Simulation summary

| crystal | symmetry | case | functional | result |
|---|---|---|---|---|
| Rb₄Pd₂PoSe₂S | Pmma, orthorhombic | - | vdW-DF3-opt2 | formation energy -0.85 eV/atom |
| CoAl(BO₃)₂ | P2₁/c, monoclinic | treated as non-magnetic | r²SCAN | density 4.30 g/cm³; cohesive energy 6.19 eV/atom |